First-principles data

* Cr2MoVN4 (P3m1): LDA (remark: doubtful: it includes the strain energy of another functional's geometry) formation energy -1.0 eV/atom
* LaPdZnGe2 (I-4m2): r²SCAN formation energy -0.8 eV/atom